Calculations on Nb$_3$CrAl$_2$B$_2$ (space group No. 156) with r2SCAN yield an elastic constant C33 of 250.4 GPa, an elastic constant C44 of 139.7 GPa, a Poisson's ratio (Hill average) of 0.232, a longitudinal speed of sound in a polycrystal of 7.220 km/s, a transverse speed of sound in a polycrystal of 4.266 km/s and an elastic Debye temperature of 579.2 K. With r2SCAN+rVV10, we obtain for ZrNbSe$_2$Te$_2$ (space group No. 156) a volume of 26.2 Å³ per atom.